ordered Mg0.5Hg0.5SiP2 in #82 was studied in r²SCAN, where its square root of the 1D mean-square displacement of Hg at 0 K equals 4.0 pm and its square root of the 1D mean-square displacement of Hg at room temperature equals 12.0 pm.

Within HSE06 + spin-orbit coupling, CB electrons in NbAlBaO5 in #15 is found to have a thermopower S with 1e+18 carriers/cm³ at room temperature of -712 μV/K, a thermopower S with 1e+19 carriers/cm³ at room temperature of -513 μV/K, a thermopower S with 1e+20 carriers/cm³ at room temperature of -315 μV/K and a thermopower S with 1e+21 carriers/cm³ at room temperature of -121 μV/K.

Within r2SCAN+U, BiCo2BP2O10 in P21/m is found to have an rms vibrational amplitude of Bi in the a direction at 298 K of 0.074 Å, a r.m.s. amplitude of vibration of bismuth parallel to the b axis at 298 K of 0.083 Å, a root mean square atomic displacement (Bi, ∥ c, 298 K) of 0.066 Å, an rms vibrational amplitude of Co in the a direction at 298 K of 0.076 Å, a r.m.s. amplitude of vibration of cobalt parallel to the b axis at 298 K of 0.074 Å and a root mean square atomic displacement (Co, ∥ c, 298 K) of 0.073 Å.

Within r²SCAN, LaCuO3 in Pbcm is found to have a high-frequency dielectric constant ε∞ of 6.15, an ionic dielectric constant of 7.73, a refr. index of 2.48, a Δn of 0.632, a reflectance in the transparent region below the gap of 0.181 and an electronic polarisability of 10.5 Å³ per formula unit.